Simulation summary

Within ωB97M-V/C-PCM//B3LYP-D4, the process S(O)2(OH)(OOH) + Si(OH)3(CH2SiH3) → H2SO4 + Si(OH)3(OCH2SiH3) in the aqueous phase (in pure water, 1 M undissociated molecules, continuum solvation only) (remark: checked against only a few measurements) is found to have a Gibbs energy of reaction at 25 °C of -330.0 kJ/mol.

Within ωB97M-V//r2SCAN+rVV10 with a CCSD(T) cluster correction, the etch step (*Ge)2SiF2 + HF(g) + H2O(g) → (*Ge)SiF3 + *GeH + H2O(g) (HF breaking the Si-Ge back bond, with H2O as the proton's relay; once the site has reacted with 1 HF) on Si0.5Ge0.5(100)(2×1) with one H per dimer atom (bonded neighbors of one Si in the initial state: F (1.60 Å), F (1.60 Å), Ge (2.37 Å), Ge (2.37 Å), lateral cell area 1.22 nm²) (remark: r2SCAN+rVV10 missed its lab check on barriers; a higher saddle may lie on the way; one random arrangement of the alloy; the saddle covers only a later part of the step) is found to have an activation barrier (from the adsorbed state) of 1.35 eV and a transition-state energy (relative to the separated reactants) of 0.59 eV.

Within scalar-relativistic MP2, an isolated neutral V–Cu atom pair (lowest state found, referenced to the free atoms) (remark: not checked against measurements) is found to have an interaction energy (0.6 Å apart) of 585.5 eV, an interaction energy (0.7 Å apart) of 326.4 eV, an interaction energy (0.8 Å apart) of 193.3 eV, an interaction energy (0.9 Å apart) of 117.8 eV, an interaction energy (1 Å apart) of 71.79 eV and an interaction energy (1.4 Å apart) of 10.05 eV.

Within transition-state theory on optB88-vdW//r2SCAN+rVV10 (no better than guessing on published processes), the initial uptake of bis(2,4-dimethylpentadienyl)ruthenium with no inhibitor on amorphous MoO3 with 4.1 OH per nm² (a model of molybdenum's native oxide) versus amorphous SiO2 with 4.1 OH per nm² (precursor at 10 Pa) (remark: r2SCAN+rVV10 missed its lab check on sticking probabilities; first steps on ideal surfaces, not a film's selectivity; one patch of a glass that a learned potential made; the slab has a lower form; this approach missed its lab check on selectivity; uptake on SiO2 is rough; uptake on oxidised Mo is rough) is found to have a log10 of the uptake rate on oxidised Mo over that on SiO2 (250 °C) of -2.2 and a log10 of the uptake rate on oxidised Mo over that on SiO2 (350 °C) of -2.8.

The reaction Al-N + H2O → Al-OH + H-N of one molecule with one Al-N bond in amorphous Al3O3N (at one 1.78 Å bond picked as typical, with the attacked Al bonded to 2 O and 2 N, and the leaving N to 4 Al at angles of 94°, 110° and 116° to the bond) was studied in PBE0-D3(BJ) on r2SCAN+rVV10 geometries (remark: a learned potential made the glass; the attacked bond doesn't fully break), where its calculated gap of the cell at Γ (in the product) equals 5.56 eV.

Within rev-vdW-DF2, CH adlayer on the Ru/Si-terminated RuSi(110) surface (CsCl structure) (slab cell with a surface area of 0.97 nm²) (remark: not checked against measurements) is found to have a mean formation energy per adsorbate (1.0 per nm², against CH4(g) and H2(g)) of 1.54 eV, a mean formation energy per adsorbate (4.1 per nm², against CH4(g) and H2(g)) of 1.41 eV, a mean formation energy per adsorbate (6.2 per nm², against CH4(g) and H2(g)) of 1.43 eV, a mean formation energy per adsorbate (8.2 per nm², against CH4(g) and H2(g)) of 1.52 eV, a mean formation energy per adsorbate (9.3 per nm², against CH4(g) and H2(g)) of 1.60 eV and a mean formation energy per adsorbate (10.3 per nm², against CH4(g) and H2(g)) of 1.65 eV.

La replacing Hf paired with a H interstitial defect in ordered Hf0.5Zr0.5O2 (Pc) (ordered phase of the alloy, minimum-energy defect configuration at each q) was studied in HSE (remark: not checked against measurements), where its transition level above the valence band top at a hydrostatic volume change of -1.5% (0/-2) equals 3.880 eV, its transition level above the valence band top at a hydrostatic volume change of +1.5% (0/-2) equals 3.860 eV, its transition level above the valence band top at -2% biaxial strain in the (001) plane (0/-2) equals 3.781 eV, its transition level above the valence band top at +2% biaxial strain in the (001) plane (0/-2) equals 3.939 eV, its transition level above the valence band top at -1% strain under uniaxial stress along [100] (0/-2) equals 3.836 eV and its transition level above the valence band top at +1% strain under uniaxial stress along [100] (0/-2) equals 3.893 eV.

Within CCSD(T)//ωB97X-D3(BJ), the gas-phase dissociative ionization e⁻ + IrF2Cl2 → IrF2Cl⁺ + Cl + 2 e⁻ (remark: not checked against measurements; a ground state's spin is unsure) is found to have a thermochemical threshold energy at 0 K of 12.92 eV.

Within r2SCAN+SOC + Boltzmann transport with a constant mean free path, YIrSi3 (I4mm) (r2SCAN-optimized geometry) (remark: the same calculation in r2SCAN missed its lab check) is found to have an ordinary weak-field Hall coefficient at 295 K (negative if electron-like) (field along a) of -0.214 ×10⁻¹⁰ m³/C, an ordinary weak-field Hall coefficient at 295 K (negative if electron-like) (field along c) of 0.559 ×10⁻¹⁰ m³/C and an ordinary weak-field Hall coefficient at 295 K (negative if electron-like) (averaged over directions) of 0.043 ×10⁻¹⁰ m³/C.

Vanadium replacing Si in α-quartz silica (charge -1, spin 1, about C2 symmetry, nucleus: Si with 4 O at 1.58 to 1.63 Å, 3.16 Å from the atom with the most spin, mean of 2 alike, the lower in isotropic coupling's size of 2 such) was studied in PBEsol on HSE06 geometries, where its net spin on the atom (in its Voronoi cell) equals 0.006 electrons.

Within r2SCAN+rVV10 on rev-vdW-DF2 geometries, an ordered monolayer of the sulfonic acid C6H6O3S (R-SO3H → RSO3* + ½ H2, R = phenyl) on bare (110)-oriented tungsten surface (remark: this kind of calculation missed its lab check) is found to have a packing density with the lowest energy per molecule (out of 3.54, 4.04 and 4.72) of 4.72 molecules/nm².

Within r²SCAN, bulk ZnO (P63mc) in which tin occupies 2.78% of the zinc positions (impurity density 1.2×10²¹ cm⁻³) (periodic dopants in charge state q = 0, undoped lattice parameters from r2SCAN, w/o SOC) (remark: not checked against measurements) is found to have a calculated mean energy of the impurity band in the gap (above the valence band edge) of 1.52 eV, a calculated bottom of the impurity band in the gap (above the valence band edge) of 0.81 eV, a calculated top of the impurity band in the gap (above the valence band edge) of 1.67 eV, a filling of the impurity band in the gap of 100 %, a share on Sn of the impurity band in the gap of 21 % and a share on Sn's neighbors of the impurity band in the gap of 41 %.

An O atom (neighbours Ga at 1.85 Å (which has 3 O), Ga at 1.91 Å (4 O), Ga at 2.04 Å (5 O); 2.05 Å from the defect) at an O vacancy holding one H (charge 0; as H on metal; the missing O was bonded to 2 Ga and 1 Zn; nearest metals Ga at 1.6 Å, Zn at 2.1 Å, Ga at 2.3 Å, Ga at 3.1 Å and Zn at 3.1 Å) in amorphous oxide with a metal composition of In:Ga:Zn = 1:2:1 was studied in HSE06 on r2SCAN geometries (remark: a learned potential made the glass; this form is never the stable one in HSE06), where its net s spin on the atom (in its PAW sphere) equals 0.004 electrons and its net p spin on the atom (in its PAW sphere) equals 0.040 electrons.

the dissociation of adsorbed C2H2 into adsorbed CHC and H on Al/Ni-terminated NiAl(110) with 12.8 preadsorbed Al atoms per nm² (slab cell with a surface area of 0.94 nm²) was studied in rev-vdW-DF2 (remark: not checked against measurements; an adsorbed state may be short-lived), where its reaction energy (each species adsorbed separately) equals 0.78 eV.

An O atom (bonded to 4 In at 2.09 to 2.40 Å) in amorphous In-Ga-Zn oxide (In:Ga:Zn = 3:1:2) (defect-free, quenched sample 6) was studied in r2SCAN with semicore states (remark: such values missed their lab check; a learned potential made the glass), where its quadrupole coupling C_Q of ¹⁷O equals 1.92 MHz.

Within TASK, V_O+NH near the interface of amorphous Al2O3 on amorphous In3GaZn2O8 (z = 0.4 Å into amorphous In3GaZn2O8, with z = 0 at interface 1) (remark: one site in one model; a metastable level in HSE06; the glass itself may hold the carrier; includes a wider rearrangement of the stack; the same calculation in HSE06 missed its lab check) is found to have a transition level above valence band of amorphous In3GaZn2O8 (+3/+2) of 0.48 eV.